Simulation summary

| formula | space group | functional | heat of formation [eV atom⁻¹] | lab value |
|---|---|---|---|---|
| Ag2 Cs1 I3 | Cmcm, orthorhombic | r²SCAN+rVV10 | -0.79 | - |
| Cs1 N5 Sc2 Zr2 | P63/mmc, hexagonal | DFT (r2SCAN) | -1.71 | - |
| Ag1 As1 Se2 | P-1, triclinic | DFT-PBEsol | -0.06 | Ag1 As1 Se2 (phase not stated): formation enthalpy = -0.141 eV/atom (298 K, EMF) |
| Mg16 Sr6 Zn7 | Fm-3m, cubic | DFT (r2SCAN) | -0.12 | - |
| Al3 Au2 Ga1 | Pn-3m, cubic | DFT (r2SCAN) | -0.42 | - |
| Sn4SbTe2 | R-3m | DFT (r2SCAN) | -0.14 | - |
| Al2 Mg25 O28 | R-3m, rhombohedral | DFT (r2SCAN) | -2.99 | - |
| CuHgBeAlTe4 | Pc | r²SCAN+rVV10 | -0.34 | - |
| Cu3 Ge4 Ni9 P2 | P-62m, hexagonal | DFT (r2SCAN) | -0.21 | - |
| Mg3 O6 W1 | R-3, rhombohedral | r²SCANh | -2.74 | - |
| V6O11 | P-1 | r²SCAN+U | -2.49 | formation enthalpy = -4096.8 kJ/mol, or -2.4977 eV/atom (298 K) |
| O8 Te1 W1 Zr1 | P2, monoclinic | DFT (r2SCAN) | -2.09 | - |